| compound | space group | system | theory | remark | result |
|---|---|---|---|---|---|
| ordered Cd₀.₅Zn₀.₅Al₂O₄ | #160 | - | HSE06+BSE | - | refractive index at λ = 589 nm from the Bethe–Salpeter equation 1.863 |
| CsHF | C2/m | +1.5% uniaxial strain along [100] | r2SCAN | - | lowest q = 0 optical phonon frequency ν_opt (minus sign if imaginary) 33.65 1/cm; average ε_∞ 2.049; isotropically averaged refractive index n(λ → ∞) 1.431 |
| Ni-Au-In compound Ni₄AuIn₃ | #123 | - | r2SCAN | - | ΔH_f -0.09 eV/atom |
| AuRaSeF | #129 | - | PBEsol | without LO-TO splitting | maximum zone-center phonon frequency (no LO-TO splitting) 245 1/cm |
| SnCd₂SeS₃ | #8 | - | r2SCAN | - | ε_s 8.9 |
| InGa2Al3As4Sb2 | Cm | -3% uniaxial strain along [100] | TASK | - | computed lowest direct bandgap 1.014 eV |
| silver(II) sulfate (AgSO₄) | #2 | -3% (010) biaxial strain | r2SCAN | - | lowest q = 0 optical phonon frequency ν_opt (minus sign if imaginary) 68.48 1/cm |
| CaPt3B | P4mm | - | PBEsol | - | ΔH_f -0.70 eV/atom |